Calculations on the initial uptake of bis(ethylcyclopentadienyl)ruthenium after the inhibitor aniline (100 Pa; a full layer wherever it stays) on pristine Mo(110) against a methylated amorphous SiO2 model of SiOCH bearing 2.8 Si-CH3 and 1.4 OH groups per nm² (under 10 Pa of precursor) with transition-state theory on r²SCAN+rVV10 (no better than guessing on published processes) (remark: this method missed its lab check on sticking probabilities; first steps on ideal surfaces, not a film's selectivity; one patch of a glass that a learned potential made; the limits are for a further step that takes 1 s or no time; the slab may have a lower form; this approach missed its lab check on selectivity; uptake on SiOCH is rough) yield a lower limit of the common logarithm of the Mo(110)-to-SiOCH uptake-rate ratio at 150 °C of -18.5, a lower limit of the common logarithm of the Mo(110)-to-SiOCH uptake-rate ratio at 250 °C of -12.6, a lower limit of the common logarithm of the Mo(110)-to-SiOCH uptake-rate ratio at 350 °C of -11.4, an upper limit of log10 of the uptake rate on Mo(110) over that on SiOCH at 150 °C of -1.1, an upper limit of log10 of the uptake rate on Mo(110) over that on SiOCH at 250 °C of -1.8 and an upper limit of log10 of the uptake rate on Mo(110) over that on SiOCH at 350 °C of -2.4.